{"formula": "MnPRh", "sg": "P31m, #157", "case": "Ru-for-Rh substitution, 1 out of 9", "xc": "HSE06", "remark": "doubtful: it includes the strain energy of another functional's geometry", "substitutional energy [eV]": 0.15}
{"formula": "Ag2Al7Mg3", "sg": "R-3m, #166", "case": "Sn-for-Al substitution (7-fold site), 1 out of 28", "xc": "HSE06", "substitutional energy [eV]": 0.46}
{"formula": "AgI3Tl2", "sg": "R-3, #148", "case": "Te-for-I substitution (1-fold site), 1 out of 18", "xc": "PBEsol", "substitutional energy [eV]": 1.81}
{"formula": "BaTiO3", "sg": "P21/m", "case": "Cs substituting for Ba, 1 in 6", "xc": "PBEsol", "substitutional energy [eV]": 4.78}
{"formula": "Mo2Se5Ta2Te3", "sg": "P3m1, #156", "case": "I-for-Te substitution (site 1 of 3), 1 out of 9", "xc": "rVV10", "substitutional energy [eV]": -0.58}
{"formula": "ScIrAu2", "sg": "P4/mmm", "case": "Ti substituting for Sc, 1 in 8", "xc": "r2SCAN+SOC", "remark": "doubtful: it includes the strain energy of another functional's geometry", "substitutional energy [eV]": 1.22}
{"formula": "Al5Cu", "sg": "P-3m1, #164", "case": "Pb-for-Al substitution (site 3 of 3), 1 out of 20", "xc": "LDA", "remark": "doubtful: it includes the strain energy of another functional's geometry", "substitutional energy [eV]": 1.54}
{"formula": "In3Se4", "sg": "R-3m, #166", "case": "S-for-Se substitution (3-fold site), 1 out of 16", "xc": "rVV10", "substitutional energy [eV]": -0.25}
{"formula": "Mo2Te8VW", "sg": "P-6m2, #187", "case": "Cr-for-W substitution, 1 out of 4", "xc": "r2SCAN+rVV10", "substitutional energy [eV]": 0.10}
{"formula": "Al4BaO7", "sg": "C2/c, #15", "case": "Zn-for-Al substitution (site 2 of 2), 1 out of 8", "xc": "HSE06", "remark": "doubtful: it includes the strain energy of another functional's geometry", "substitutional energy [eV]": 7.01}
{"formula": "PSb3Sn2Zn2", "sg": "C2, #5", "case": "In-for-Zn substitution, 1 out of 8", "xc": "optB86b-vdW", "remark": "doubtful: it includes the strain energy of another functional's geometry", "substitutional energy [eV]": 0.36}
{"formula": "Cd2Mg2S3Te", "sg": "P3m1, #156", "case": "Se-for-Te substitution, 1 out of 4", "xc": "r2SCAN", "substitutional energy [eV]": -0.79}